First-principles data

| Compound | Case | Functional | Remark | Local s spin magnetization inside the PAW sphere [electrons] | p contribution to the atom's net spin in its projector augmented-wave (PAW) sphere [electrons] | on-site d spin population (PAW sphere) [electrons] |
|---|---|---|---|---|---|---|
| In-Ga-Zn oxide (amorphous, 1:1:2 metal atomic ratio) | Zn atom (neighbours O at 1.86, 1.87 and 1.99 Å; nearest metal In at 2.70 Å; 2.47 Å from the defect) at an O vacancy holding one H (charge 0; as H on metal; the missing O was bonded to 1 In, 1 Ga and 2 Zn; nearest metals Ga at 1.8 Å, Zn at 2.3 Å, In at 2.5 Å, Zn at 2.5 Å and Ga at 3.4 Å) | LAK on r2SCAN geometries | a learned potential made the glass; this form is never the stable one in HSE06 | 0.001 | 0.023 | 0.032 |